Task: estimate the r²SCAN+rVV10 result for C15H15F3O in P21.
Answer: distance between the nearest carbon and hydrogen atoms 1.07 Å, nearest-neighbour C–C distance 1.21 Å, distance between the nearest carbon and fluorine atoms 1.35 Å and distance between the nearest carbon and oxygen atoms 1.37 Å

Task: estimate the r²SCAN result for IrRb2Cs2O4 in C2/m, No. 12.
Answer: distance between the nearest iridium and oxygen atoms 1.92 Å, distance between the nearest rubidium and oxygen atoms 2.90 Å and distance between the nearest cesium and oxygen atoms 2.93 Å

Q: What does r²SCAN+rVV10 give for CdPbAg2Cl6 in R-3, No. 148?
A: The distance between the nearest cadmium and chlorine atoms is 2.63 Å, the distance between the nearest silver and chlorine atoms is 2.66 Å and the distance between the nearest lead and chlorine atoms is 2.88 Å.

Task: estimate the r²SCAN result for La3Ga4Ge4 in P2/m.
Answer: distance between the nearest gallium and germanium atoms 2.45 Å, nearest-neighbour Ga–Ga distance 2.52 Å, distance between the nearest lanthanum and gallium atoms 3.06 Å and distance between the nearest lanthanum and germanium atoms 3.13 Å

Q: What does r²SCAN give for Ga2Sc in Imma, No. 74?
A: The nearest-neighbour Ga–Ga distance is 2.50 Å and the distance between the nearest scandium and gallium atoms is 2.93 Å.

Task: estimate the r²SCAN+rVV10 result for Pu3NpRb3Te8 in R-3m, No. 166.
Answer: distance between the nearest neptunium and tellurium atoms 3.08 Å, distance between the nearest plutonium and tellurium atoms 3.14 Å and distance between the nearest rubidium and tellurium atoms 3.64 Å

Q: What does r²SCAN give for Zn2Cu3Ca in P6/mmm, No. 191?
A: The distance between the nearest copper and zinc atoms is 2.51 Å and the distance between the nearest calcium and zinc atoms is 2.99 Å.

Q: What does r²SCAN+rVV10 give for Au3SnSb3 in P-1?
A: The distance between the nearest gold and antimony atoms is 2.71 Å and the distance between the nearest gold and tin atoms is 2.78 Å.

Task: estimate the r²SCAN+rVV10 result for K8HBr3Cl4 in R-3m, No. 166.
Answer: distance between the nearest potassium and hydrogen atoms 3.10 Å, distance between the nearest potassium and chlorine atoms 3.11 Å and distance between the nearest potassium and bromine atoms 3.21 Å

Q: What does r²SCAN give for Ti16C5N3 in Cm, No. 8?
A: The distance between the nearest titanium and nitrogen atoms is 2.05 Å and the distance between the nearest titanium and carbon atoms is 2.07 Å.

Task: estimate the r²SCAN+rVV10 result for HgMnAl4Se8 in P-4.
Answer: distance between the nearest aluminum and selenium atoms 2.40 Å, distance between the nearest manganese and selenium atoms 2.55 Å and distance between the nearest mercury and selenium atoms 2.65 Å

Q: What does r²SCAN give for Sn5AuAs4 in I4/mmm, No. 139?
A: The distance between the nearest tin and arsenic atoms is 2.84 Å and the distance between the nearest gold and tin atoms is 2.87 Å.

Q: What does r²SCAN+rVV10 give for SrCaSb4 in Pm?
A: The nearest-neighbour Sb–Sb distance is 2.91 Å, the distance between the nearest calcium and antimony atoms is 3.27 Å and the distance between the nearest strontium and antimony atoms is 3.36 Å.

Q: What does r²SCAN+U+rVV10 give for CuRe2(NH3)4O8 in P-1?
A: The distance between the nearest nitrogen and hydrogen atoms is 1.02 Å, the distance between the nearest rhenium and oxygen atoms is 1.72 Å and the distance between the nearest copper and nitrogen atoms is 2.03 Å.

Q: What does r²SCAN give for RhRb3F7 in Cm, No. 8?
A: The distance between the nearest rhodium and fluorine atoms is 1.90 Å and the distance between the nearest rubidium and fluorine atoms is 2.71 Å.

Q: What does r²SCAN+rVV10 give for SrCaNiZn in R3m?
A: The distance between the nearest nickel and zinc atoms is 2.41 Å, the distance between the nearest calcium and zinc atoms is 3.03 Å and the distance between the nearest strontium and nickel atoms is 3.19 Å.